Calculated properties

* a free-standing (100) film of 6 cation layers cut from polar orthorhombic (Pca21) ZrO2, polar axis c, 1×2 cell, bare, doped with 1 Ge for Zr per 51 Å² cell, dopants in the second cation layer: r2SCAN on r2SCAN+rVV10 geometries (remark: not checked against measurements; includes the doped film's leaving its phase) solution energy (taking up rutile GeO2 and giving off monoclinic ZrO2) -0.208 eV per Ge, change on doping in the vacuum-level step (face near the dopants minus far face) -0.05 eV
* a free-standing (001) film of 6 cation layers cut from polar orthorhombic (Pca21) Hf0.5Zr0.5O2, polar axis c, Hf and Zr in alternate planes, 1×2 cell, with 2 × (OH⁻ added on the positive face and H⁺ added on the negative face), doped with 1 Ge for Hf per 53 Å² cell, dopants in the middle layers: PBEsol on r2SCAN+rVV10 geometries (remark: not checked against measurements) solution energy (taking up rutile GeO2 and giving off monoclinic HfO2) 0.649 eV per Ge